First-principles data

PBE+D3(BJ) predicts that a two-dimensional structure of 4H-cadmium iodide (3-layer) has an EA of 3.98 eV. GGA-PBE gives the (11-20) surface of ordered Mg0.5Zn0.5Se (#156) (4.1-Å-thick slab) an EA of 3.34 eV. PBE0@PBE predicts that a two-dimensional structure of As2Se3 (arsenic triselenide) (#12) (2-layer) has an EA of 3.95 eV. BLYP predicts that the (11-20) surface of ordered PbS0.5Se0.25Te0.25 (#160) (4.4-Å-thick slab) has an EA of 2.85 eV. r2SCAN meta-GGA predicts that a two-dimensional structure of NbS2I2 has an EA of 4.01 eV. Experiment gives HfO2 (phase not stated) an electron affinity of 2.5 eV. GGA-PBE predicts that the (100) surface of HfO2 (hafnium oxide) (#29) (7.8-Å-thick slab) has an EA of 2.94 eV. GGA-PBE predicts that the (11-20) surface of Ge3C (#186) (9.1-Å-thick slab) has an EA of 4.13 eV. r2SCAN meta-GGA gives the (11-20) surface of Al3NPAs (#156) (7.3-Å-thick slab) an EA of 3.79 eV. r2SCAN+D3(BJ) predicts that a sheet of BiSbSeTe2 (C2/m) (2 layers) has an EA of 4.44 eV. GGA-PBEsol predicts that the (110) surface of c-boron phosphide (20.9-Å-thick slab) has an EA of 5.21 eV. rSCAN predicts that the (100) surface of GeSiO4 (Cmmm) (9.2 Å film) has an EA of 5.33 eV. GGA-PBEsol gives the (11-20) surface of ordered GaAs0.5Sb0.5 (#156) (10.6-Å-thick slab) an EA of 4.06 eV. PBE+D3 gives the (11-20) surface of ordered ZnS0.75Se0.25 (#156) (7.6-Å-thick slab) an EA of 3.34 eV. DFT-LDA gives a two-dimensional structure of ordered W0.5Mo0.5SSe (#8) (2-layer) (remark: doubtful) an EA of 3.94 eV. r2SCAN meta-GGA gives the (001) surface of PdF2 (Pa-3) (5.3 Å film) (remark: doubtful: the cells may differ in a second way, such as a distortion that only some of them made, so their differences needn't come from the stated change) an EA of 6.10 eV. HSE06@PBE gives a two-dimensional structure of W2MoS6 (#8) (2-layer) (remark: doubtful) an EA of 3.66 eV. GGA-PBEsol gives the (010) surface of HgP4 (#14) (7.8-Å-thick slab) an EA of 4.52 eV. HSE06@PBE gives the (100) surface of LaTaO4 (I-4m2) (4.0 Å film) an EA of 1.97 eV. PBE0@PBE predicts that a two-dimensional structure of ordered Sn0.5Si0.5P (remark: doubtful) has an EA of 3.63 eV. DFT-LDA gives the (11-20) surface of Hg2AsI (#160) (6.8-Å-thick slab) an EA of 4.09 eV. Experiment gives InN (P63mc) an electron affinity of 5.8 eV. GGA-PBE predicts that the (110) surface of InN (F-43m) (3.6 Å film) has an EA of 4.29 eV. GGA-PBEsol gives the (010) surface of HfTiO4 (P21212) (7.6 Å film) an EA of 3.91 eV. GGA-PBE predicts that the (11-20) surface of ordered Sn0.5Ge0.5Se0.5Te0.5 (#160) (8.5-Å-thick slab) has an EA of 4.02 eV. HSE06 hybrid DFT gives the (11-20) surface of In2S3 (indium sulfide) (#148) (12.9-Å-thick slab) an EA of 5.20 eV. TPSS predicts that a two-dimensional structure of WSSe (#8) (thickness 1 layer) has an EA of 3.69 eV. RPBE gives a two-dimensional structure of MoS2 (molybdenum disulfide) an EA of 4.15 eV. DFT-LDA predicts that the (100) surface of ordered AlP0.5As0.5 (#115) (9.9-Å-thick slab) has an EA of 4.72 eV. HSE06@PBE predicts that the (111) surface of antifluorite lithium sulfide (6.6-Å-thick slab) has an EA of 1.03 eV. GGA-PBE predicts that the (11-20) surface of Al4P3As (R3m) (3.9 Å film) has an EA of 3.74 eV. r2SCAN meta-GGA gives a sheet of In6Te3Se2S (Cm) (1 layer) (remark: doubtful) an EA of 4.00 eV. r2SCAN meta-GGA gives the (010) surface of Sn2Ge4Se3Te3 (Cm) (6.3 Å film) an EA of 4.17 eV. PBE+D3(BJ) gives a sheet of Cd2ZnCl6 (C2/m) (2 layers) an EA of 4.04 eV.